Calculated properties

cubic Cu (No. 225), solute element Ge at the (111)-oriented free surface, stepped (332) slab, no reconstruction, step type: B (close-packed, triangular microfacet), terrace width: 11.7 Å, coverage: 1 Ge per 7.6 Å of step, adatom site: terrace hcp by PBEsol -> vertical distance above the unrelaxed terrace plane 1.79 Å, d_min(Ge-Cu) 2.36 Å